DFT results

ScCl₃(ads) on (Al,Sc)-terminated Al₃Sc(111) with H preadsorbed at 10.3 nm⁻², in-plane cell area 1.16 nm² by rev-vdW-DF2 → nearest surface Al distance from adsorbate Sc 2.90 Å, shortest Sc-Sc bond length at the adsorbate/surface interface 3.71 Å, nearest surface Sc distance from adsorbate Cl 2.67 Å, Sc-Cl bond length of the adsorbed species 2.43 Å